Simulation summary

Q: What does HSE06, on r2SCAN's cells give for Cd4P2I3 (Pa-3)?
A: The HSE06 gap's slope with the logarithm of the volume is -2.85 eV and the slope of the HSE06 band gap with pressure is 83 meV per GPa.